Computed values

When tetragonal Mn2 Ta4 V1 W1 (P4/mmm) (superlattice period 2 + 2) is calculated with optB88-vdW, the computed electronic band gap is 0.00 eV. When tetragonal As1 O1 Y1 Zn1 (P4/nmm) is calculated with PBEsol, the atomic volume is 16.8 A^3/atom.